When a surface Ti atom (bonded to 5 O, and to Cl of the adsorbate; 0.8 Å below the adsorbate-free surface's top heavy atom; one of 3 alike) beside intact adsorbed TiCl4 on bare, unpassivated (101) surface of the anatase polymorph of TiO2 (adsorbate coverage of 0.86 per nm²) is calculated with PBEsol ΔSCF on r2SCAN+rVV10 geometries (remark: its lab check passed, but had no case like this; less sure, as electrons probably drifted into a level that the hole pulls down; less sure for a transition metal in a compound), the core-level Ti 2p3/2 binding-energy shift (relative to the substrate's own line) is -0.05 eV.